{"formula": "Ba1 Pb1 Zn1", "sg": "P63/mmc", "case": "(0001)-oriented surface", "xc": "r²SCAN+rVV10", "work function [eV]": 1.45}